Calculated properties

Sr2SnC3 (space group P-1) by r2SCAN+rVV10 => ΔEf -0.31 eV per atom